First-principles data

r2SCAN+U+rVV10 gives Fe$_{2}$CoTlBr$_{8}$ (#1) an electrons per atom (filled shells, Tl 6s) of 2.0, a band centre from the valence band top (filled shells, Tl 6s) of -3.71 eV, an electrons per atom (filled shells, Tl 6p) of 0.8, an electrons per atom (filled shells, Co 3d) of 7.3, a band centre from the valence band top (filled shells, Co 3d) of -3.99 eV and an electrons per atom (filled shells, Fe 3d) of 6.1.
DFT-r2SCAN predicts that Al$_{3}$Rh$_{4}$Sc (#123) has an electrons per atom (filled shells, Sc 3d) of 1.8, a band centre from the Fermi level (filled shells, Sc 3d) of -3.36 eV, an electrons per atom (filled shells, Rh 4d) of 8.5, a band centre from the Fermi level (filled shells, Rh 4d) of -3.35 eV, an electrons per atom (filled shells, Al 3p) of 2.1 and a band centre from the Fermi level (filled shells, Al 3p) of -4.30 eV.
DFT-r2SCAN gives W$_{2}$CuErO$_{8}$ (#13) an electrons per atom (filled shells, O 2p) of 4.9 and a band centre from the valence band top (filled shells, O 2p) of -5.16 eV.
DFT-r2SCAN predicts that ZnInPS (R3m) has an electrons per atom (filled shells, Zn 3d) of 10, a band centre from the valence band top (filled shells, Zn 3d) of -6.86 eV, an electrons per atom (filled shells, In 5s) of 1.0, a band centre from the valence band top (filled shells, In 5s) of -6.31 eV, an electrons per atom (filled shells, In 5p) of 1.7 and an electrons per atom (filled shells, P 3p) of 4.1.
r2SCAN+rVV10 gives C15H12MoN2O6 (P-1) an electrons per atom (filled shells, N 2p) of 3.3, a band centre from the valence band top (filled shells, N 2p) of -5.01 eV, an electrons per atom (filled shells, H 1s) of 0.6, a band centre from the valence band top (filled shells, H 1s) of -6.18 eV, an electrons per atom (filled shells, Mo 4d) of 3.5 and a band centre from the valence band top (filled shells, Mo 4d) of -5.76 eV.
r2SCAN+rVV10 gives KAcNb6Cl18 (R3) an electrons per atom (filled shells, K 3p) of 6.0, a band centre from the valence band top (filled shells, K 3p) of -14.22 eV, an electrons per atom (filled shells, Ac 6d) of 1.5, an electrons per atom (filled shells, Ac 5f) of 0.4, a band centre from the valence band top (filled shells, Ac 5f) of -3.59 eV and an electrons per atom (filled shells, Nb 4d) of 3.8.
r2SCAN+rVV10 gives Zn$_{2}$SiTe$_{4}$ (#121) an electrons per atom (filled shells, Zn 3d) of 10, a band centre from the valence band top (filled shells, Zn 3d) of -6.82 eV, an electrons per atom (filled shells, Si 3p) of 2.5, an electrons per atom (filled shells, Te 5s) of 1.8, a band centre from the valence band top (filled shells, Te 5s) of -10.87 eV and an electrons per atom (filled shells, Te 5p) of 4.6.
DFT-r2SCAN predicts that Zn$_{9}$Ag$_{4}$Sc$_{11}$ (#65) has an electrons per atom (filled shells, Sc 3d) of 2.1, a band centre from the Fermi level (filled shells, Sc 3d) of -1.62 eV, an electrons per atom (filled shells, Ag 4d) of 9.7, a band centre from the Fermi level (filled shells, Ag 4d) of -5.53 eV, an electrons per atom (filled shells, Zn 3d) of 9.9 and a band centre from the Fermi level (filled shells, Zn 3d) of -7.24 eV.